Calculated properties

monoclinic K$_{2}$SrPuBr$_{6}$ (P2$_{1}$/c) | r2SCAN+U | formation energy from the elements -2.1 eV atom⁻¹
cubic TaCo$_{4}$Zn (F$\bar{4}$3m) | DFT (r2SCAN) | formation energy from the elements 0.0 eV atom⁻¹
orthorhombic CaBiMn$_{2}$O$_{6}$ (Pmn2$_{1}$) | r2SCAN+U | formation energy from the elements -2.1 eV atom⁻¹
rhombohedral Sc$_{4}$NiPd$_{2}$Ag (R$\bar{3}$m) | DFT (r2SCAN) | formation energy from the elements -0.6 eV atom⁻¹
triclinic C$_{10}$H$_{18}$CuN$_{6}$S$_{2}$ (P$\bar{1}$) | r2SCAN+rVV10 | formation energy from the elements -0.1 eV atom⁻¹
La2Y3Mg2 (Cmmm) | DFT (r2SCAN) | formation energy from the elements 0.0 eV atom⁻¹
orthorhombic Mg$_{6}$PtCu$_{2}$ (Immm) | DFT (r2SCAN) | formation energy from the elements -0.3 eV atom⁻¹
monoclinic Zr$_{8}$O$_{2}$N$_{3}$ (C2/m) | DFT (r2SCAN) | formation energy from the elements -1.8 eV atom⁻¹
orthorhombic BaPd$_{6}$In$_{6}$ (Immm) | DFT (r2SCAN) | formation energy from the elements -0.6 eV atom⁻¹
monoclinic Tl$_{3}$BiPu$_{2}$Se$_{6}$ (C2/m) | r2SCAN+rVV10 | formation energy from the elements -1.1 eV atom⁻¹
monoclinic KScBr$_{4}$ (C2/c) | r2SCAN+rVV10 | formation energy from the elements -1.9 eV atom⁻¹
Cs3UI2Cl6 (C2/m) | r2SCAN+U | formation energy from the elements -1.9 eV atom⁻¹
LiTl2BiBr6 (P21/c) | r2SCAN+rVV10 | formation energy from the elements -1.1 eV atom⁻¹
orthorhombic Mg$_{3}$Au$_{4}$Zn$_{4}$ (Immm) | DFT (r2SCAN) | formation energy from the elements -0.3 eV atom⁻¹
monoclinic Nd$_{3}$IrO$_{7}$ (Pm) | DFT (r2SCAN) | formation energy from the elements -2.8 eV atom⁻¹
rhombohedral RuRh$_{2}$Pt (R$\bar{3}$m) | DFT (r2SCAN) | formation energy from the elements 0.0 eV atom⁻¹